Computed values

| crystal | case | functional | remark | energy of the slab's lowest unoccupied state relative to the vacuum level after reaction and removal of any gas-phase product [eV] |
|---|---|---|---|---|
| α-cristobalite SiO2(101) with 4.9 single silanols per nm² | reaction Zn-O-H* + Sn(NMe2)4 → Zn-O-Sn(NMe2)3* + HNMe2 (next cycle's ligand exchange; following O-H* + ZnMe2 → O-ZnMe* + CH4 and then O-ZnMe* + H2O → O-Zn(OH)* + CH4; the grafted Zn is bonded to one O and one OH of the surface), 1.63 nm² cell | HSE06-D3(BJ)//r2SCAN+rVV10 | - | -1.09 |
| H-covered Si(111) | reaction GeH3SiH3(g) + H* → SiH3* + GeH4(g) (exchange with a surface group; the molecule's Si atom gives one of its own H atoms to the leaving group, and takes the surface's) at a surface Si atom, 1.15 nm² cell | HSE06-D3(BJ)//r2SCAN+rVV10 | its k-points omit Γ, so the gap may be too wide | -3.55 |